Calculated properties

Crystal & System & Method & Remark & Harmonic free energy of adsorption at 10 Pa (200 °C) [eV] & Harmonic free energy of adsorption at 10 Pa (300 °C) [eV] & Harmonic free energy of adsorption at 10 Pa (400 °C) [eV] \\
\hline
adsorbed CH$_3$C(CH$_3$)O on Mo(110) & - & RPBE//rev-vdW-DF2 & the same calculation in rev-vdW-DF2 missed its lab check on binding energies & 0.68 & 0.96 & 1.24 \\
cyclo[CH(SiI$_3$)CHCHCHCH] adsorbed on the Ni-terminated (100) surface of δ-Ni$_2$Si (lattice axes b < a < c) & - & rev-vdW-DF2 & this method missed its lab check on binding energies & -1.16 & -0.84 & -0.52 \\
SiH$_3$CH$_3$ adsorbed on the (10$\bar{1}$2) facet of NbSi$_2$ with Si as the terminating layer & - & optB88-vdW//rev-vdW-DF2 & the same calculation in rev-vdW-DF2 missed its lab check on binding energies & 0.50 & 0.75 & 1.00 \\
adsorbed CH$_3$CH(CH$_3$)CH$_3$ on Al/Sc-terminated Al$_3$Sc(111) & - & rev-vdW-DF2 & this method missed its lab check on binding energies & 0.66 & 0.87 & 1.09 \\
C$_2$H$_2$ adsorbed on tetragonal MoSi$_2$(110) with mixed Mo/Si termination & - & rev-vdW-DF2 & this method missed its lab check on binding energies & -1.82 & -1.55 & -1.29 \\
SiBr3I adsorbed on Si-terminated ZrSi2(021) (axes c < a < b) & - & rev-vdW-DF2 & this method missed its lab check on binding energies & 0.54 & 0.80 & 1.06 \\
TiF$_3$ adsorbed on the (110) facet of Al$_3$Ti with Al as the terminating layer & - & optB88-vdW//rev-vdW-DF2 & the same calculation in rev-vdW-DF2 missed its lab check on binding energies & -1.13 & -0.85 & -0.57 \\
acetylacetonate species AlH$_2$(acac) adsorbed on the (0001) face of ruthenium & acac: acetylacetonate & optB88-vdW//rev-vdW-DF2 & the same calculation in rev-vdW-DF2 missed its lab check on binding energies & -1.93 & -1.65 & -1.36 \\